Calculated properties

compound  symmetry  functional  result
CaIrCoSi2  I-4m2  DFT (PBEsol)  lowest q = 0 optical phonon frequency ν_opt (minus sign if imaginary) 176.9 cm^-1; phonon-limited in-plane resistivity ρab at 300 K 15.11 uOhm cm; ρc (phonon-limited, 300 K) 9.035 uOhm cm; e-ph coupling constant 0.197; 300 K electron mean free path 13.39 nm
KCuC2  P4/mmm  vdW-DF3-opt2  lowest q = 0 optical phonon frequency ν_opt (minus sign if imaginary) 61.96 cm^-1